DFT results

| Compound | Space group | Functional | Ba-5d N(E$_{F}$) per eV per Ba atom | Pt-5d N(E$_{F}$) per eV per Pt atom | In-5s N(E$_{F}$) per eV per In atom | In-5p N(E$_{F}$) per eV per In atom | Sb-5s N(E$_{F}$) per eV per Sb atom | Sb-5p N(E$_{F}$) per eV per Sb atom |
|---|---|---|---|---|---|---|---|---|
| Ba$_{2}$Pt$_{4}$In$_{3}$Sb | P$\bar{4}$m2 | r²SCAN | 0.32 | 0.20 | 0.089 | 0.41 | 0.034 | 0.28 |